| crystal | case | theory | remark | minimum principal static relative permittivity | median eigenvalue of the static permittivity tensor ε_s | largest principal component of the total (electronic + ionic) static dielectric tensor |
|---|---|---|---|---|---|---|
| perovskite NaTaO3 | (001) film at +2% biaxial strain, space group Cm, pseudocubic axes a ≤ b, single domain at 0 K and fixed strain | DFT-PBEsol | the same calculation in r2SCAN+rVV10 missed its lab check; a very soft mode makes the permittivity uncertain normal to the film; the cell is polar, so this may be a frozen ferroelectric's response; the soft mode is very sensitive to the pseudopotentials | 83.7 | 106 | 520 |
| SrZrO₃ perovskite (1 Al replacing Zr, 1 H interstitial, 8-f.u. cell) | lowest arrangement found, stress-free, space group P1, pseudocubic axes a ≤ b ≤ c, single domain at 0 K and fixed strain | DFT (LDA) | the same calculation in r2SCAN+rVV10 missed its lab check; the cell is polar, so this may be a frozen ferroelectric's response | 25.7 | 30.8 | 58.8 |